Computed values

[PET-OMAD-S (machine-learned potential)] CsRbLi2Br4 (Imm2): vt (polycrystal) = 1.411 km s⁻¹, elastic-constant Debye temperature TD = 148.3 K
[PET-MAD-S 1.6 (machine-learned potential)] CHf6Ni2O (C2/m, No. 12): vt (polycrystal) = 2.513 km s⁻¹, elastic-constant Debye temperature TD = 332.7 K
[PBEsol] CFeGaLa2 (P4/mmm, No. 123): vt (polycrystal) = 2.501 km s⁻¹, elastic-constant Debye temperature TD = 304.5 K
[PBEsol] La4Cs4Se3STe4 (R3m): vt (polycrystal) = 1.800 km s⁻¹, elastic-constant Debye temperature TD = 177.9 K
[PET-OMat-S (machine-learned potential)] BaO8SrW2 (I-4, No. 82): vt (polycrystal) = 2.037 km s⁻¹, elastic-constant Debye temperature TD = 266.3 K
[EAM (force field)] CoFe3Ni5Pt (Pm, No. 6): vt (polycrystal) = 2.374 km s⁻¹, elastic-constant Debye temperature TD = 353.8 K
[MACE-MPA-0 (machine-learned potential)] BCCo5Ga (Imm2, No. 44): vt (polycrystal) = 3.177 km s⁻¹, elastic-constant Debye temperature TD = 498.3 K
[PBEsol] InPd4Pt4 (I4/mmm, No. 139): vt (polycrystal) = 2.057 km s⁻¹, elastic-constant Debye temperature TD = 278.7 K